Compound; Symmetry; Theory; Density of states within about 0.2 eV of the Fermi energy [states/eV per atom]
Ag2CuAl; I-4m2; PBE+D3; 0.298
HfZr₂CN₂; P-3m1; PW91; 0.290